Computed values

With transition-state theory on ωB97M-V//PBE0-D3(BJ), we obtain for the gas-phase reaction Si(OMe)3(O2CH) → SiH(OMe)3 + CO2 (remark: not checked against measurements) a decadic logarithm of k∞ in s⁻¹ at a temperature of 200 °C of -13.1, a decadic logarithm of k∞ in s⁻¹ at a temperature of 300 °C of -8.6 and a decadic logarithm of k∞ in s⁻¹ at a temperature of 400 °C of -5.4.

Calculations on polar orthorhombic (Pca21) ZrO$_{2}$ with Lu on 18.8% of the cation sites and compensating vacancies on 4.69% of the O sites (stress-free, one quasi-random Zr26Lu6O61 cell, single domain, axis 1 the long one and 3 along the polarization as counted from fluorite) with DFT-LDA (remark: not checked against measurements; the polar phase is strongly distorted) yield an e$_{31}$ of 0.92 C m⁻², an e$_{32}$ of -0.52 C m⁻², an e$_{15}$ of 0.29 C m⁻² and an e$_{24}$ of 0.61 C m⁻².

Calculations on gaseous HfCl3 (name: hafnium trichloride) with binary-encounter-Bethe (BEB) theory on Hartree-Fock orbitals with an ωB97M-V threshold (remark: not checked against measurements; Hartree-Fock's electronic state may differ from DFT's) yield an electron-impact ionization rate constant (Maxwellian EEDF, T$_{e}$ = 2 eV) of 3.7e-16 m³/s, an electron-impact ionization rate constant (Maxwellian EEDF, T$_{e}$ = 3 eV) of 2.8e-15 m³/s, an electron-impact ionization rate constant (Maxwellian EEDF, T$_{e}$ = 5 eV) of 1.8e-14 m³/s and an electron-impact ionization rate constant (Maxwellian EEDF, T$_{e}$ = 10 eV) of 9.3e-14 m³/s.

With TASK on r²SCAN+rVV10 geometries, we obtain for a shorted capacitor of polar (Pca21) HfO2 (001) between TaN(001) electrodes (8 cation planes thick, rock-salt TaN strained to fit the film, abrupt single-domain model, polarization counted from cubic fluorite) (remark: the same calculation in r2SCAN+rVV10 missed its lab check; the electrode is strained by up to 6.4%; an electrode reconstructed; includes any change in the interface's bonding) an electron barrier change ΔΦ$_{n}$ upon polarization switching (away from the electrode minus toward it) of 0.83 eV.

With transition-state theory on HSE06-D3(BJ)//r²SCAN+rVV10, we obtain for GeCl4 adsorbed on p(2×2) asymmetric-dimer structure of clean Si(100) (1.18 nm² cell) (remark: not checked against measurements; a lower, reacted state exists) an Arrhenius activation energy of molecular desorption at 250 °C of 0.54 eV, a 150 °C rate constant for desorption as the intact molecule, as log10(k/s⁻¹) of 9.3, a 250 °C rate constant for desorption as the intact molecule, as log10(k/s⁻¹) of 10.5, a 350 °C rate constant for desorption as the intact molecule, as log10(k/s⁻¹) of 11.3 and a 450 °C rate constant for desorption as the intact molecule, as log10(k/s⁻¹) of 11.9.

With r²SCAN+rVV10, we obtain for wurtzite GaN co-doped with Sr (12.5% of cation sites) and Sn (12.5% of cation sites) (stress-free, one quasi-random Ga36Sr6Sn6N48 cell) (remark: not checked against measurements; the gap is narrow, which makes responses unsure) a longitudinal wave velocity along the c axis at constant electric displacement of 6.88 km/s.

With r²SCAN+rVV10, we obtain for SiMe3(NHSiMe3) adsorbed on bare RuAl(110) (coverage 1.00 per nm², intact) (remark: at best metastable, as a reacted form is lower in r2SCAN+rVV10) a min. d(H–Ru), adsorbate H to surface Ru of 1.97 angstrom, a largest adsorption-induced change in C-H bond length of 0.036 angstrom and a largest adsorption-induced change in Si-C bond length of 0.012 angstrom.

With a collision-limit estimate on ωB97M-V//PBE0-D3(BJ), we obtain for the gas-phase reaction Fe(cod)(CO)3 → Fe(CO)3 + cod (cod: 1,5-cyclooctadiene) (remark: not checked against measurements; unsure, as CCSD(T) disagrees) a log10 of the upper limit to the high-pressure-limit rate constant (s⁻¹) at 200 °C of 1.1, a log10 of the upper limit to the high-pressure-limit rate constant (s⁻¹) at 300 °C of 4.7 and a log10 of the upper limit to the high-pressure-limit rate constant (s⁻¹) at 400 °C of 7.1.

Calculations on an O vacancy with added 2 H near the interface of amorphous Al2O3 on amorphous InGa3Zn2O8 (1.1 Å into the amorphous InGa3Zn2O8 from interface 1) with r2SCAN meta-GGA (remark: one site in one model; a lower structure may be missing; the passivant doesn't stay bonded at the defect; includes a wider rearrangement of the stack; not checked against measurements) yield a binding energy of 2 H relative to free atoms (positive = bound), with the Fermi level at the valence band maximum of amorphous InGa$_{3}$Zn$_{2}$O$_{8}$ of 8.13 eV and a passivation energy gain relative to 2 free H atoms (positive = bound), for a midgap Fermi level in a-InGa$_{3}$Zn$_{2}$O$_{8}$ of 6.42 eV.

Calculations on an isolated system of one neutral arsenic atom and one neutral molybdenum atom (lowest electronic state found, spin-unrestricted) with scalar-relativistic r²SCAN yield a N$_{α}$ − N$_{β}$ at R = 1.3 Å of 3, a N$_{α}$ − N$_{β}$ at R = 1.4 Å of 3, a N$_{α}$ − N$_{β}$ at R = 1.5 Å of 3, a N$_{α}$ − N$_{β}$ at R = 1.6 Å of 3, a N$_{α}$ − N$_{β}$ at R = 1.8 Å of 3 and a N$_{α}$ − N$_{β}$ at R = 2 Å of 3.

With r²SCAN-D4//PBE0-D3(BJ), we obtain for the gas-phase reaction B(nBu)Cl2 → BHCl2 + C4H8 (C4H8: 1-butene) (remark: not checked against measurements) a reaction enthalpy ΔH$_{r}$ at T = 298 K of 139.3 kJ mol⁻¹.

Calculations on the reaction O-H* + MoF6 → O-MoF5* + HF (with that O pulled off the surface in the product's settled form) on amorphous TiO2 with 4.1 OH per nm² (1.46 nm² cell) with r²SCAN+rVV10 (remark: not checked against measurements; one patch of a glass that a learned potential made) yield an energy of the adsorbed products relative to the separated reactants of -0.42 eV, a reaction energy from the separated reactants to the separated products of 0.04 eV, a reaction energy including product desorption, relative to the separated reactants, with the surface annealed of -0.77 eV and an energy of desorption of the volatile product of 0.47 eV.